DFT results

Calculations on an O atom (bonded to 3 In and 1 Zn at 1.98 to 2.27 Å) in a-In-Zn-O (cation ratio In:Zn = 1:1) (defect-free, quenched sample 7) with r2SCAN with semicore states (remark: such values missed their lab check; a learned potential made the glass) yield a ¹⁷O C_Q of -2.49 MHz. Calculations on an O atom (bonded to 2 In and 2 Zn at 1.97 to 2.23 Å) in a-In-Zn-O (cation ratio In:Zn = 2:1) (defect-free, quenched sample 6) with LAK on r2SCAN geometries (remark: such values missed their lab check; a learned potential made the glass) yield a ¹⁷O C_Q of 1.76 MHz. With DFT (r2SCAN), we obtain for an O atom (bonded to 2 Ga and 2 Zn; to 1 Ga and 2 Zn without the defect; 2.93 Å from the defect) at an O vacancy (charge 0; the missing O was bonded to 3 Ga; nearest metals Ga at 1.6 Å, Ga at 1.7 Å, Ga at 2.4 Å, Zn at 3.0 Å and Zn at 3.4 Å) in a-Ga-Zn-O (cation ratio Ga:Zn = 1:1) (remark: such values missed their lab check; a learned potential made the glass) a ¹⁷O C_Q of -2.04 MHz and an EFG asymmetry parameter η of 0.71. Calculations on an O atom (bonded to 1 In and 3 Zn at 1.99 to 2.21 Å) in amorphous phase of In-Ga-Zn-O with 1:1:4 cation stoichiometry (defect-free, quenched sample 6) with r2SCAN with semicore states (remark: such values missed their lab check; a learned potential made the glass) yield a ¹⁷O C_Q of -2.73 MHz. With LAK on r2SCAN geometries, we obtain for an O atom (bonded to 3 In and 1 Zn at 2.01 to 2.55 Å) in amorphous phase of In-Ga-Zn-O with 5:1:6 cation stoichiometry (defect-free, quenched sample 6) (remark: such values missed their lab check; a learned potential made the glass) a ¹⁷O C_Q of 0.96 MHz. Calculations on an O atom (bonded to 1 In, 1 Ga and 2 Zn; 2.78 Å from the defect) at an O vacancy (charge +2; the missing O was bonded to 2 Ga and 1 Zn; nearest metals Ga at 1.9 Å, Zn at 2.1 Å, Ga at 2.6 Å, Ga at 3.2 Å and Zn at 3.3 Å) in amorphous phase of In-Ga-Zn-O with 1:3:2 cation stoichiometry with HSE06 on r2SCAN geometries (remark: such values missed their lab check; a learned potential made the glass) yield a ¹⁷O C_Q of -4.30 MHz. Calculations on an O atom (bonded to 3 Ga; 3.33 Å from the defect) at an O vacancy holding one H (charge +1; as H on metal; the missing O was bonded to 3 Ga; nearest metals Ga at 1.8 Å, Ga at 1.9 Å, Ga at 2.2 Å, Ga at 3.6 Å and Ga at 3.8 Å) in a-In-Ga-O (cation ratio In:Ga = 1:5) with LAK on r2SCAN geometries (remark: such values missed their lab check; a learned potential made the glass) yield a ¹⁷O C_Q of 5.48 MHz. Calculations on an O atom (bonded to 3 Ga; 3.81 Å from the defect) at interstitial H (charge +1; as a hydroxyl; nearest metals Ga at 2.3 Å, Ga at 2.4 Å, Ga at 2.7 Å, Ga at 2.9 Å and Ga at 3.0 Å) in amorphous Ga-Zn oxide (Ga:Zn = 5:1) with LAK on r2SCAN geometries (remark: such values missed their lab check; a learned potential made the glass) yield a ¹⁷O C_Q of 6.22 MHz.